Calculated properties

| formula | symmetry | method | formation energy from the elements [eV atom⁻¹] |
|---|---|---|---|
| intermetallic Zr$_{3}$Au | No. 123 | r²SCAN+SOC | -0.35 |